## 312 MAX phase Ti$_3$C$_2$Ge, at 1.5 GPa
r²SCAN results
change in cell volume: -0.778 %

## PbZnTe$_2$ (space group P$\bar{6}$m2), at 1.5 GPa
PBE+D3(BJ) results
change in cell volume: -6.742 %

## beta-silicon nitride, at 16 GPa
PBEsol results
change in cell volume: -5.741 %

## AlB$_5$N$_4$P$_2$ (space group P3m1), at 1.5 GPa
rev-vdW-DF2 results
change in cell volume: -8.789 %

## BaHfH$_6$ (space group R$\bar{3}$m), at 6 GPa
PBE results
change in cell volume: -6.383 %

## TiMo4Cr3N8 (space group P3m1), at 2 GPa
r²SCAN results
change in cell volume: -0.561 %

## As$_2$OTe$_2$ (space group P4/nmm), at 4 GPa
PBE+D3(BJ) results
change in cell volume: -5.667 %

## NbMoS$_3$Se (space group P3m1), at 1.5 GPa
r2SCAN+D3(BJ) results
change in cell volume: -2.831 %